DFT results

crystal, symmetry, measured, method, remark, formation energy from the elements [eV per atom]
zinc-blende SiGe, -, -, PET-OMat-S (machine-learned potential), -, 0.03
CuInO2, P4mm, -, PBEsol+D3, doubtful: it includes the strain energy of another functional's geometry, -0.74
VNb2N3, Immm, -, MACE-MPA-0 (machine-learned potential), -, -0.93
ScGa2Al3N6, P3m1, -, MACE-MPA-0 (machine-learned potential), -, -1.12
Pt7Sb, Fm-3m, -, PBEsol, -, -0.10
Zn4SSe2Te, Cm, -, BLYP, -, -0.73
Ba2NaReO6, Fm-3m, -, SevenNet-0 (machine-learned potential), -, -2.32
CuBO2, P21/c, -, SevenNet-l3i5 (machine-learned potential), doubtful: it relaxed to a cell whose proportions differ from the given one's by over 8%, -1.55
rutile MoO2, -, "formation enthalpy = -130 kcal/mol (tetragonal, TiO2 type, 298 K)", PBEsol, doubtful: it includes the strain energy of another functional's geometry, -1.98
Al2Ga2PAs3, Cm, -, SevenNet-0 (machine-learned potential), -, -0.45
Pd6SiGe2, P-6, -, PBEsol, -, -0.64
LiInSnO4, Pmc21, -, PBEsol, doubtful: it includes the strain energy of another functional's geometry, -1.78